Computed values

When CoNiHg2 (P4/mmm) is calculated with TM (remark: not the ground state), the average volume per atom is 15.2 Å3/atom.
When orthorhombic ScTiB₄ (scandium titanium boride) (Immm) is calculated with DFT (PBEsol), the polycrystalline longitudinal sound velocity is 11.51 km s⁻¹, the isotropic aggregate VS is 7.603 km s⁻¹ and the elastic Debye temperature θD is 1189 K. In the lab, Sc0.5Ti0.5B2 (alloy, P6/mmm) shows a Debye temperature of 1060 K (calorimetric).